Simulation summary

crystal	symmetry	case	theory	remark	result
CrCo5	-	(100) film, about 7 Å thick ({110} on the underlying cubic axes), with Mn for the outermost Co	DFT-LDA	doubtful	electronic density of states near the Fermi level (within about 0.2 eV) 1.490 states/eV per atom; degree of spin polarisation around EF -17.07 %; largest on-site spin moment 3.127 μ_B
HfTi2MoN4	P2/m	-	DFT (PBEsol)	-	electronic density of states near the Fermi level (within about 0.4 eV) 0.451 states/eV per atom
Al3AuPt2Zr3	No. 157	neutral V_Au defect, 54-atom supercell, referenced to the pure elements	optB88-vdW	doubtful: it includes the strain energy of another functional's geometry	defect formation enthalpy ΔHf 2.43 eV
FeSiTi(010) slab	No. 62	3.9 Å thick	DFT (PBEsol)	-	electronic density of states near the Fermi level (within about 0.2 eV) 0.894 states/eV per atom
CaCl4CsRb	-	(100) surface slab, ≈8 Å thick, Ca → Ba substitution at the outermost Ca sites	HSEsol	-	VBM depth below vacuum 7.07 eV
AlCo2Si2	No. 164	Sb_Si defect, 1/18 substitution	DFT (PBEsol)	-	electronic density of states near the Fermi level (within about 0.4 eV) 0.315 states/eV per atom
MgHf5Ir6	C2/m	-	DFT (PBEsol)	-	electronic density of states near the Fermi level (within about 0.4 eV) 0.565 states/eV per atom
Bi3Ge4InTe10	No. 6	-	DFT-LDA	-	electronic density of states near the Fermi level (within about 0.4 eV) 0.247 states/eV per atom
Al4As3GaP2	No. 8	-	WC	doubtful	me* 0.32 m₀
BaCuNiO5Y	No. 99	neutral V_Y defect, calculated in a cell of 36 atoms	PBEsol+DMFT	-	largest paramagnetic-state d-shell local moment at long times 0.367 μ_B; largest instantaneous d-shell moment m_inst 1.349 μ_B
Cu2Ir3(10-11) slab	No. 166	9.2 Å thick	optB88-vdW	-	electronic density of states near the Fermi level (within about 0.2 eV) 1.150 states/eV per atom
HfP4Zr3	No. 156	-	AM05	-	electronic density of states near the Fermi level (within about 0.4 eV) 0.299 states/eV per atom
Hf2NiGe2	C2/m	(010) surface, 7.8 Å film	DFT-LDA	-	calculated band-gap energy 0.00 eV
MgSe2TeZn2(010) slab	No. 8	8.3 Å thick	hybrid DFT (HSE06)	-	calculated minimum direct band gap 3.093 eV
Sr2Au4ZnAl3	P-4m2	-	r2SCAN+SOC	-	electronic density of states near the Fermi level (within about 0.4 eV) 0.465 states/eV per atom
In3Pd2PtY3(10-10) slab	No. 189	6.6 Å thick	r2SCAN+SOC	-	WF 3.16 eV